Formula & Symmetry & Method & Onset of direct absorption at 1 per μm [eV] & Theoretical onset above band gap [eV] & Onset of direct absorption at 10 per μm [eV] & Direct absorption at 589 nm [per μm] & Efficiency of an ideal solar cell 0.5 μm thick by direct absorption [%] \\
\hline
Rb4SrCl6 & R-3c, #167 & r²SCAN+rVV10 shifted to the HSE06 gap & 6.43 & 0.03 & 7.36 & 0.00 & 0.0 \\
NaCdPO4 (sodium cadmium phosphate) & Pnma, #62 & r²SCAN shifted to the HSE06 gap & 5.96 & 1.06 & 6.68 & 0.00 & 0.0 \\
CsPbYBr6 & P312, #149 & r²SCAN shifted to the HSE06 gap + SOC & 3.95 & 0.01 & 4.10 & 0.00 & 0.0 \\
Ba2Pd(PO4)2 & C2/m, #12 & r²SCAN shifted to the HSE06 gap & 4.29 & 0.69 & 5.14 & 0.00 & 0.1 \\